Simulation summary

V₃W₃Mo₂(100) surface (Immm, No. 71), 7.7 Å film
functional: PET-OMAD-S (machine-learned potential)
specific surface energy: 3.56 J/m²

Mg₂Au₄AgZn (P4/mmm, No. 123), Ag_Au⁰, 32-atom cell, from the pure elements
functional: DFT-HSE06
remark: doubtful: it includes the strain energy of another functional's geometry
energy of formation: 0.40 eV

TiMoSeTe₃ (P3m1, No. 156), V_Te⁰ (site 2 of 6), 36-atom cell, from the pure elements
functional: DFT-PBEsol
remark: doubtful: it includes the strain energy of another functional's geometry
energy of formation: 0.19 eV

CaLa₂ZrO₆(11-20) surface (R-3, No. 148), 11.9 Å film
functional: DFT-HSE06
CBM depth below vacuum: 1.41 eV

NbWMo₆ (P4/mmm, No. 123)
functional: DFT-r2SCAN
DOS near EF (about ±0.4 eV): 0.469 states/eV per atom

HfPt₆Ga (P4/mmm, No. 123), V_Pt⁰ (next to 4 Ga and 8 Pt), 32-atom cell
functional: r2SCAN+SOC
DOS near EF (about ±0.4 eV): 0.444 states/eV per atom

chalcopyrite CdSiAs₂ (I-42d, No. 122), Nb_Cd, 1 in 10
functional: DFT-r2SCAN
total spin magnetic moment of the cell: 1 μ_B
maximum local spin moment: 0.644 μ_B

PtCu2 (I41/amd), (001) surface, 5.6 Å film
functional: DFT-r2SCAN
average distance from each atom to its closest neighbor: 2.579 Å
extent of the slab's atomic coordinates along the surface normal: 3.615 Å
closest atom–atom distance: 2.574 Å